{"compound": "In2Li2Rb3CsCl12", "space_group": "R3m", "method": "PBEsol+D3(BJ)", "remark": "doubtful: it includes the strain energy of another functional's geometry", "ΔH_mix relative to Cs2LiInCl6 (R-3m) and Rb2LiInCl6 (R-3m) [meV per atom]": 0.739}